Calculated properties

| compound | symmetry | case | method | remark | result |
|---|---|---|---|---|---|
| Y3ScO6 | R-3, rhombohedral | +0.75% biaxial strain in the (10-10) plane | r2SCAN | - | harmonic average of the effective mass of holes over crystal directions 1.658 m₀; ΔE vs. the undeformed cell 1.173 meV per atom; average in-plane normal stress (+ tensile, − compressive) 1.984 GPa |
| SiC2N4 | Pn-3m, cubic | - | WC | doubtful | harmonic average of the effective mass of holes over crystal directions 0.843 m₀ |